| Crystal | Space group | Method | Result |
|---|---|---|---|
| N7 Si4 Sr1 Y1 | P6_3mc | DFT (r2SCAN) | shear modulus 112 GPa; Young's modulus 280 GPa; Poisson ratio 0.25; density 4.18 g/cm³; hydrostatic bulk modulus 185 GPa; universal anisotropy index 0.01 |
| Co1 Fe1 O5 P1 | Pnma | r2SCAN+U shifted to the HSE06 gap | refractive index at long wavelengths 1.93; electronic permittivity 3.71; refractive index at 589 nm 2.00; birefringence at long wavelengths 0.148; birefringence at 589 nm 0.211; Abbe number 14 |
| Fe3Co2 | R-3m | hybrid DFT (HSE06) | calculated band gap 0.0 eV |
| Cl7 K2 Rb1 Sn2 | Imm2 | r2SCAN+rVV10 | distance to the next valence band 0.55 eV |
| O4 Rb3 Tl2 | C2/c | DFT (r2SCAN) | volume 23 Å³ per atom |
| Cu5 Pd2 Zn1 | Pbam | DFT (r2SCAN) | colour CIELAB (L*) 84; colour CIELAB (a*) 2; colour CIELAB (b*) 7; colour CIELAB (C*) 7 |
| RhHfTe4 | P2/m | r2SCAN+rVV10 | colour CIELAB (L*) 72; colour CIELAB (a*) 2; colour CIELAB (b*) 1; colour CIELAB (C*) 2 |
| Ca1 F6 Ni1 | R-3 | hybrid DFT (HSE06) | calculated band gap 4.4 eV |
| Ba1 In1 O1 Sr2 | P4/mmm | r2SCAN+rVV10 | field gradient Vzz (O) -0.88 ×10²¹ V/m²; field gradient's asymmetry (O) 0.99; quadrupole coupling size (O) 0.545 MHz; highest NQR line (O) 0.144 MHz |
| PbCu(CO3)2 | P-1 | hybrid DFT (HSE06) | calculated band gap 3.5 eV |
| Ag1 Rh2 Sr4 | Cm | DFT (r2SCAN) | electrons per atom (filled shells, Rh 4d) 8.9; band centre from the Fermi level (filled shells, Rh 4d) -1.63 eV; electrons per atom (filled shells, Ag 4d) 9.9; band centre from the Fermi level (filled shells, Ag 4d) -5.00 eV |
| Ca2 Ni1 O6 Pt1 | C2/m | r2SCAN+U | quadrupole coupling size (Ni) 3.68 MHz; highest NQR line (Ni) 1.87 MHz |
| Mg6Rh5Ir | Immm | DFT (r2SCAN) | volume 15 Å³ per atom |
| Bi1 Cu6 Y12 | Im-3 | DFT (r2SCAN) | calculated band gap 0.0 eV |
| K1 O8 S2 V1 | C2/m | GW (G0W0 from r2SCAN) | calculated least direct gap 3.19 eV; calculated band gap with spin-orbit coupling 3.20 eV; quasiparticle weight at valence top 0.73; quasiparticle weight at conduction bottom 0.70 |
| Cl4 La1 Ra1 | C2/c | r2SCAN+rVV10 | energy of formation -2.8 eV per atom |
| Ga2 In3 Mg1 | C2/m | DFT (r2SCAN) | permittivity at 633 nm (ε1) -35; permittivity at 633 nm (ε2) 28 |
| As3 Ga1 La2 Pd4 | P-4m2 | DFT (r2SCAN) | quadrupole coupling size (Ga) 31.6 MHz; highest NQR line (Ga) 15.8 MHz |
| FeNi14P | P4/mmm | DFT (r2SCAN) | mean Bader charge (Fe) 0.51 e; mean Bader charge (Ni) -0.01 e; mean Bader charge (P) -0.39 e |
| Cu4 La3 P4 | Immm | DFT (r2SCAN) | unscreened plasma energy of free electrons 2.65 eV; least unscreened plasma energy over polarisations 2.31 eV; lowest plasmon 15.07 eV; sunlight absorbed by an opaque piece 54 %; daylight through a 10 nm film 29 %; width of hyperbolic range 0.00 eV |
| Rh2 Sc6 Sn1 | Immm | DFT (r2SCAN) | energy of formation -0.7 eV per atom |
| ordered BaAu2Sn0.5Ge1.5 | P-4m2 | DFT (r2SCAN) | unscreened plasma energy of free electrons 4.64 eV; least unscreened plasma energy over polarisations 3.55 eV; lowest plasmon 11.70 eV; plasmonic quality −ε1/ε2 at 633 nm 0.27; sunlight absorbed by an opaque piece 40 %; daylight through a 10 nm film 34 % |
| Ge6 Ni7 Zr4 | Im-3m | DFT (r2SCAN) | electrons per atom (filled shells, Ge 4p) 3.1; band centre from the Fermi level (filled shells, Ge 4p) -3.88 eV |
| La3 Si4 | Immm | DFT (r2SCAN) | log moment slope with log volume -3.23; hydrostatic bulk modulus 77.2 GPa |